crystal	symmetry	system	method	remark	result
WB₄	P6₃/mmc	-	LDA	-	density of electronic states g(E) within roughly 0.2 eV on either side of the Fermi level 0.105 states/eV per atom
Au2Al	Fm-3m	-	r2SCAN	-	density of electronic states g(E) within roughly 0.2 eV on either side of the Fermi level 0.320 states/eV per atom; ⟨vF⟩ 13.63 10⁵ m/s; unscreened plasma energy averaged over polarisation directions 9.348 eV; directionally averaged resistivity–mean free path product 7.832 10⁻¹⁶ Ω m²
Ir₅Pt₃	P4/mmm	-	r2SCAN+rVV10	-	density of electronic states g(E) within roughly 0.2 eV on either side of the Fermi level 1.198 states/eV per atom
Ti₂CuAl₃	R-3m	+0.75% (11-20) biaxial strain	PBEsol+SOC	-	density of electronic states g(E) within roughly 0.2 eV on either side of the Fermi level 0.967 states/eV per atom; largest single-site spin moment (m_max) 0.192 Bohr magnetons; maximum absolute site-resolved orbital moment m_orb 0.003 Bohr magnetons
Cd₂Cu	P4/mmm	-	HSE06	-	density of electronic states g(E) within roughly 0.2 eV on either side of the Fermi level 0.199 states/eV per atom
Ba₂LaZrO₆	C2/m	under 8 GPa	r2SCAN+SOC	-	density of electronic states g(E) within roughly 0.2 eV on either side of the Fermi level 0.750 states/eV per atom
L12 NbIr₃	-	under 2 GPa	r2SCAN	-	density of electronic states g(E) within roughly 0.2 eV on either side of the Fermi level 0.342 states/eV per atom; ⟨vF⟩ 6.583 10⁵ m/s
TaW2Mo	Immm	-	r2SCAN	-	density of electronic states g(E) within roughly 0.2 eV on either side of the Fermi level 0.369 states/eV per atom; ⟨vF⟩ 7.916 10⁵ m/s
ordered Ta₁.₅Nb₀.₅Cr	P4/mmm	-	HISS	-	density of electronic states g(E) within roughly 0.2 eV on either side of the Fermi level 0.698 states/eV per atom
CaRuPtSi₂	I-4m2	-	optB86b-vdW	-	density of electronic states g(E) within roughly 0.2 eV on either side of the Fermi level 0.318 states/eV per atom
Rb₃ZnF₆	P-1	at the lattice parameters of K₃ZnF₆	r2SCAN	-	density of electronic states g(E) within roughly 0.2 eV on either side of the Fermi level 0.794 states/eV per atom
MnPt₅	Cmmm	-1% (010) biaxial strain	PBEsol	-	density of electronic states g(E) within roughly 0.2 eV on either side of the Fermi level 1.055 states/eV per atom; spin polarization ratio near the Fermi energy 22.39 %; largest single-site spin moment (m_max) 3.721 Bohr magnetons; elastic strain energy 3.179 meV/atom; average in-plane normal stress (+ tensile, − compressive) -3.490 GPa
Cu₂CdPbS₂Te₂	Fmm2	under 2 GPa	r2SCAN	-	density of electronic states g(E) within roughly 0.2 eV on either side of the Fermi level 0.261 states/eV per atom
YCu₄Zn₂	I4/mmm	-	LDA	-	density of electronic states g(E) within roughly 0.2 eV on either side of the Fermi level 0.446 states/eV per atom
LaPt₄Al₃	R-3m	+1.5% (11-20) biaxial strain	optB88-vdW	-	density of electronic states g(E) within roughly 0.2 eV on either side of the Fermi level 0.275 states/eV per atom
TiRhAg2	I4/mmm	-	r2SCAN+rVV10	-	density of electronic states g(E) within roughly 0.2 eV on either side of the Fermi level 0.409 states/eV per atom; ⟨vF⟩ 4.121 10⁵ m/s
ZnRu₂B₂	P4/mbm	-	r2SCAN	-	density of electronic states g(E) within roughly 0.2 eV on either side of the Fermi level 0.354 states/eV per atom
Mg₂In	P-62m	at the lattice parameters of Mg₂Ge	vdW-DF2	-	density of electronic states g(E) within roughly 0.2 eV on either side of the Fermi level 0.508 states/eV per atom
Ga₂Se₂Te	R-3m	-	HSE06	-	density of electronic states g(E) within roughly 0.2 eV on either side of the Fermi level 0.201 states/eV per atom
Zn₂GaAl₂	P-3m1	-	PBEsol	-	density of electronic states g(E) within roughly 0.2 eV on either side of the Fermi level 0.374 states/eV per atom; unscreened plasma energy averaged over polarisation directions 9.352 eV; Drude ħω_p (ab-plane component) 8.689 eV; ωp ∥ c 10.55 eV; directionally averaged resistivity–mean free path product 7.415 10⁻¹⁶ Ω m²; ab-plane ρ × λ 8.271 10⁻¹⁶ Ω m²
V₃PtB₄	Pmmm	-	HSE06	-	density of electronic states g(E) within roughly 0.2 eV on either side of the Fermi level 0.494 states/eV per atom
TiNbRu₃Ga	Amm2	-	rev-vdW-DF2	-	density of electronic states g(E) within roughly 0.2 eV on either side of the Fermi level 0.207 states/eV per atom
W₂AlSi₃	P4mm	-	SCAN	-	density of electronic states g(E) within roughly 0.2 eV on either side of the Fermi level 0.346 states/eV per atom
TiAg₂	I4/mmm	-	OFR2	-	density of electronic states g(E) within roughly 0.2 eV on either side of the Fermi level 0.477 states/eV per atom; ⟨vF⟩ 3.493 10⁵ m/s; spin polarization ratio near the Fermi energy 35.35 %; largest single-site spin moment (m_max) 0.512 Bohr magnetons
RuW₂C₂N	Amm2	-	vdW-DF-cx	-	density of electronic states g(E) within roughly 0.2 eV on either side of the Fermi level 0.308 states/eV per atom
Ni5Al3	Cmmm	+2% biaxial strain in the (100) plane, other dimensions held	OFR2	-	density of electronic states g(E) within roughly 0.2 eV on either side of the Fermi level 0.520 states/eV per atom; elastic strain energy 10.28 meV/atom; average in-plane normal stress (+ tensile, − compressive) 7.231 GPa
L21 Ru₂MnGa	-	-	r2SCAN	not the ground state	density of electronic states g(E) within roughly 0.2 eV on either side of the Fermi level 0.425 states/eV per atom; ⟨vF⟩ 3.706 10⁵ m/s; spin polarization ratio near the Fermi energy 69.82 %; largest single-site spin moment (m_max) 3.052 Bohr magnetons
Ru₂Pt₃	R-3m	-	r2SCAN	-	density of electronic states g(E) within roughly 0.2 eV on either side of the Fermi level 0.994 states/eV per atom
Ag₃B	P6₃22	-	PBEsol	-	density of electronic states g(E) within roughly 0.2 eV on either side of the Fermi level 0.152 states/eV per atom
ScPd₂Ga	P4/mmm	-	optB88-vdW	-	density of electronic states g(E) within roughly 0.2 eV on either side of the Fermi level 0.594 states/eV per atom; ⟨vF⟩ 4.610 10⁵ m/s
Ti₃RuAg₄	P4/mmm	at the lattice parameters of Ti₃RuPd₄	OFR2	-	density of electronic states g(E) within roughly 0.2 eV on either side of the Fermi level 0.672 states/eV per atom; spin polarization ratio near the Fermi energy 0.68 %; largest single-site spin moment (m_max) 0.572 Bohr magnetons
ordered Ga₁.₅Al₀.₅NAs	Cm	-	r2SCAN-L	-	density of electronic states g(E) within roughly 0.2 eV on either side of the Fermi level 0.113 states/eV per atom